| Formula | Symmetry | Functional | Result |
|---|---|---|---|
| MgN<sub>4</sub>Nb<sub>2</sub> | P3 | r2SCAN meta-GGA | density 4.53 g/cm³; energy above competing phases 67 meV/atom; cohesive energy 5.94 eV/atom; states at Fermi level 0.12 per eV per atom |
| N<sub>6</sub>SiW<sub>3</sub> | P-31m | r2SCAN meta-GGA | density 10.03 g/cm³; energy above competing phases 50 meV/atom; cohesive energy 6.42 eV/atom; states at Fermi level 0.08 per eV per atom |
| Be<sub>3</sub>Bi<sub>2</sub>Cl<sub>12</sub> | Amm2 | rev-vdW-DF2 | density 3.14 g/cm³; energy above competing phases 41 meV/atom |
| CsCuFe<sub>2</sub>Se<sub>4</sub> | Pma2 | r2SCAN meta-GGA | density 4.31 g/cm³; cohesive energy 3.69 eV/atom |